1. FeZnF4 (No. 65): r²SCAN+U electron m* (∥ c) 0.47 m₀, electron effective mass m_e* along the a direction 0.48 m₀, m_e* along b 0.54 m₀
2. Ca3GeS4 (No. 25): r2SCAN electron m* (∥ c) 0.25 m₀, electron effective mass m_e* along the a direction 0.47 m₀, m_e* along b 7.8 m₀
3. LiTcO4·3H2O (P63mc): r²SCAN+rVV10 electron effective mass in the ab plane 32 m₀, electron m* (∥ c) 12 m₀
4. GaAl2CrS6 (C2/c): r2SCAN m_e* at 9° from c 1.1 m₀, m_e* along b 1.6 m₀, electron effective mass at 9° from the normal to the bc plane 2.0 m₀